Computed values

We ran r²SCAN on ScAgGaSn (space group Pmmm) and found that its formation energy is -0.37 eV/atom.
We ran HSE06 on BiIn2IrO8 (space group Cmmm) and found that its calculated band gap is 1.92 eV.
When Pd5SnSi (space group P4/mmm) is calculated with r²SCAN, the atomic volume is 15.7 Å^3/atom.
We ran r²SCAN on LaCuNb2O7Br (space group P4/mmm) and found that its electron effective mass is 1.60 m_0.